Formula, Case, Method, Isotropic ¹⁷O hyperfine coupling a [MHz], Axial ¹⁷O hyperfine coupling b (A∥ = a + 2b) [MHz], Quadrupole coupling eQVzz/h of ¹⁷O [MHz], Net spin on the atom (in its Voronoi cell) [electrons]
α-quartz SiO2, "substitutional Cu on the Si site, charge 0, spin 3/2, about C2 symmetry, nucleus: O with 1 Si at 1.63 Å and 1 Cu at 1.79 Å, 1.79 Å from the atom with the most spin, mean of 2 alike", DD-PBE0 on HSE06 geometries, -19.5, -19.5, -8.28, 0.435